Calculated properties

Mn3IrSi (space group P213) by r2SCAN → magnetic moment 0.68 μB per atom
USe2I2 (space group P-1) by r²SCAN+rVV10 → magnetic moment 0.00 μB per atom